DFT results

The Al_Y–V_O complex in cubic yttrium sesquioxide (Ia3̄) (charge +1, spin 1/2, on the Y site with 6 O at a mean 2.28 Å, about C1 symmetry, nucleus: Y with 5 O at 2.20 to 2.39 Å, 4.04 Å from the atom with the most spin) was studied in r2SCAN on HSE06 geometries (remark: hardly checked against measurements for such a metal; the orbital term is left out, and may be large; the isotropic part lacks core polarization), where its isotropic ⁸⁹Y hyperfine coupling a equals -67.4 MHz and its axial ⁸⁹Y hyperfine coupling b (A∥ = a + 2b) equals -6.10 MHz.